DFT results

According to PBEsol with a finer k-mesh on r2SCAN+rVV10 geometries, a shorted capacitor of polar (Pca21) Hf0.5Zr0.5O2 (001) between Mo(110) electrodes (8 cation planes thick, ordered alloy, bcc Mo strained to fit the film, abrupt single-domain model, polarization counted from cubic fluorite, with Ta in place of all the outermost cations and 1/2 O added for each outermost cation at its top interface, at the bottom electrode) (remark: the same calculation in r2SCAN+rVV10 missed its lab check; includes any change in the interface's bonding) has a change in electron Schottky barrier height on polarization reversal (P away from minus toward the electrode) of 0.16 eV.